Compound & Space group & Theory & Isotropically averaged electron mobility μ$_{e}$ at 300 K [cm2/V·s] & μ$_{n}$ (⊥ c, T = 300 K) [cm2/V·s] & c-axis component of the electron mobility tensor at 300 K [cm2/V·s] & Isotropically averaged hole mobility (T = 300 K) [cm2/V·s] & Basal-plane μ$_{p}$ at 300 K [cm2/V·s] & c-axis hole mobility at 300 K [cm2/V·s] \\
\hline
YInTe$_{2}$ & R$\bar{3}$m, No. 166 & PBEsol on HSE06 bands + SOC & 32.14 & 42.95 & 10.51 & 373.8 & 340.9 & 439.6 \\